DFT results

CsHPtF6 [C2], Sb on the Pt site, substituted fraction x = 1/4 by r2SCAN (remark: doubtful) -> substitution energy -3.7 eV
CaZn2Sb2 [Amm2], Sn on the Sb site (8-fold site), substituted fraction x = 1/12 by SevenNet-0 (machine-learned potential) (remark: doubtful: it relaxed to a cell whose proportions differ from the given one's by over 8%) -> substitution energy 0.5 eV
WAl12 [Im-3], Rh on the W site, substituted fraction x = 1/4 by HSE06 (remark: doubtful) -> substitution energy -2.1 eV
VMo2TaS8 [Pmm2], Nb on the Mo site (site 2 of 2), substituted fraction x = 1/4 by rVV10 -> substitution energy -0.5 eV
beta-Li3TaO4, Re on the Ta site, substituted fraction x = 1/4 by r2SCAN+D3(BJ)-ATM -> substitution energy 5.8 eV
CuPS [Pnma], Se on the P site, substituted fraction x = 1/8 by PBEsol -> substitution energy 1.0 eV
zinc-blende GaN, Zr on the Ga site, substituted fraction x = 1/16 by SCAN (remark: doubtful: it includes the strain energy of another functional's geometry) -> substitution energy -0.4 eV
Y4InSnC2 [P-6m2], Ge on the In site, substituted fraction x = 1/4 by PBEsol (remark: doubtful) -> substitution energy -0.3 eV
CuCNS [P63mc], Hf substituting for Cu, 1 in 8 by optB86b-vdW (remark: doubtful: it includes the strain energy of another functional's geometry) -> substitution energy 2.1 eV
alpha-PbO2-type GeO2 [Pbcn], Be substituting for Ge, 1 in 16 by r2SCAN+D3(BJ)-ATM -> substitution energy 3.0 eV
hexagonal WN [P-6m2], Ni on the W site, substituted fraction x = 1/18 by PBEsol -> substitution energy -1.0 eV
β-GaS [P63/mmc], Te on the S site, substituted fraction x = 1/16 by HSE06+D3(BJ) (remark: doubtful: it includes the strain energy of another functional's geometry) -> substitution energy 1.3 eV
MgLa2Zn4In3 [C222], Au on the In site (4-fold site), substituted fraction x = 1/9 by optB88-vdW (remark: doubtful: it includes the strain energy of another functional's geometry) -> substitution energy -0.2 eV
Zr3MoRu2Si3 [Cm], Hf on the Zr site (site 1 of 2), substituted fraction x = 1/9 by PET-MAD-S 1.6 (machine-learned potential) -> substitution energy 0.0 eV
CaAg4Al6 [P-6m2], Pd on the Ag site (9-fold site), substituted fraction x = 1/12 by HSE06 (remark: doubtful: it includes the strain energy of another functional's geometry) -> substitution energy -2.5 eV
BaSrAg2P2 [P-3m1], Te substituting for P, 1 in 8 by PBEsol -> substitution energy 0.0 eV
Zr6CoIn2 [P-62m], Ta on the Zr site (13-fold site), substituted fraction x = 1/18 by HSE06 -> substitution energy 0.8 eV
Pb3O4 [P42/mbc], Ag substituting for Pb (6-fold site), 1 in 12 by r2SCAN+rVV10 -> substitution energy 3.9 eV
M-type LuTaO4 [C2/c], Pd on the Lu site, substituted fraction x = 1/4 by r2SCAN+D3(BJ)-ATM -> substitution energy 10.9 eV
AuInSn [F-43m], Ga on the In site, substituted fraction x = 1/8 by PBEsol -> substitution energy 0.1 eV
Co3Si [P63/mmc], Cd on the Co site, substituted fraction x = 1/18 by vdW-DF-cx (remark: doubtful: it includes the strain energy of another functional's geometry) -> substitution energy 2.3 eV
α-Ti3AlC2, Sb on the Ti site (3-fold site), substituted fraction x = 1/24 by HSE06 -> substitution energy 5.1 eV
ordered In0.375Ga0.625N [Cm], Zn on the In site (site 2 of 3), substituted fraction x = 1/6 by r2SCAN+D3(BJ) -> substitution energy 1.3 eV
Hg2GeSiAs4 [I-4], Ga on the Hg site (site 1 of 2), substituted fraction x = 1/8 by HSE06 (remark: doubtful: it includes the strain energy of another functional's geometry) -> substitution energy -0.1 eV
InGa3PSb3 [P1], Ge on the Sb site (next to 3 Ga and 1 In), substituted fraction x = 1/12 by HSE06 (remark: doubtful: it includes the strain energy of another functional's geometry) -> substitution energy 0.7 eV
Fe3Co2Pt3Ni4 [Pmm2], Ga substituting for Ni (next to 4 Fe, 2 Ni and 6 Pt), 1 in 16 by PET-OMat-S (machine-learned potential) -> substitution energy -0.6 eV
C15 YCo2, Hf on the Y site, substituted fraction x = 1/8 by r2SCAN -> substitution energy -0.3 eV
BaSiP2O8 [C2/m], Ga on the Si site, substituted fraction x = 1/4 by r2SCAN -> substitution energy 4.7 eV
HfZrSbAs [P63mc], Nb on the Zr site, substituted fraction x = 1/8 by PBEsol -> substitution energy 1.5 eV
half-Heusler HfRhAs [F-43m], Sc substituting for Hf, 1 in 8 by rSCAN (remark: doubtful: it includes the strain energy of another functional's geometry) -> substitution energy 0.1 eV
Ga2Al3N3P2 [R3m], Ge on the P site (next to 1 Al and 3 Ga), substituted fraction x = 1/8 by HSE06 (remark: doubtful: it includes the strain energy of another functional's geometry) -> substitution energy 1.9 eV
HfTa2N [P4/nmm], Sn on the Hf site, substituted fraction x = 1/8 by BEEF-vdW (remark: doubtful: it includes the strain energy of another functional's geometry) -> substitution energy 5.1 eV